DFT results

| Crystal | System | Functional | Remark | Result |
|---|---|---|---|---|
| initially clean α-MoO3(010) surface after adsorption of 7.0 HF molecules per nm² | in-plane supercell area: 1.29 nm2 | r2SCAN+rVV10 | a rebuilt layer, which a real surface needn't reach; from a provisional projection; the slab may be too thin | baseline mean ICOHP per surviving Mo–O back bond, prior to modification, surface Mo that goes on to bond 1 added F -5.70 eV; ICOHP_avg,after of retained Mo–O back bonds for surface Mo coordinated by 1 added F -5.90 eV |
| initially bare rutile GeO2(110), after replacing 5.6 O per nm² by 2 Cl each | 1.07 nm² cell | r2SCAN+rVV10 | a rebuilt layer, which a real surface needn't reach; from a provisional projection; sensitive to the slab's thickness | baseline mean ICOHP per surviving Ge–O back bond, prior to modification, surface Ge that goes on to bond 1 added Cl -4.57 eV; ICOHP_avg,after of retained Ge–O back bonds for surface Ge coordinated by 1 added Cl -7.71 eV |
| initially bare MgO(100), after replacing 0.7 O per nm² by S | 1.41 nm² cell | r2SCAN+rVV10 | from a provisional projection | baseline mean ICOHP per surviving Mg–O back bond, prior to modification, surface Mg that goes on to bond 1 added S -1.36 eV; ICOHP_avg,after of retained Mg–O back bonds for surface Mg coordinated by 1 added S -1.32 eV |
| a rearranged form of α-cristobalite SiO2(101) with NH2, after adsorbing 3.7 HF per nm² | 1.63 nm² cell | r2SCAN+rVV10 | from a provisional projection; the surface is metastable, as it has a lower form | baseline mean ICOHP per surviving Si–O back bond, prior to modification, surface Si that goes on to bond 1 added F -8.88 eV; ICOHP_avg,after of retained Si–O back bonds for surface Si coordinated by 1 added F -9.21 eV |
| (0001) surface of hexagonal La2O3, initially bare, after adsorbing 11.6 HBr per square nanometre | in-plane supercell area: 1.20 nm2 | r2SCAN+rVV10 | a rebuilt layer, which a real surface needn't reach; from a provisional projection | average ICOHP of the intact La–O back bonds before surface modification (lifted surface La bonded to 2 added Br) -3.43 eV; average ICOHP of the intact La–O back bonds after modification for a lifted surface La atom bonded to 2 added Br -3.19 eV |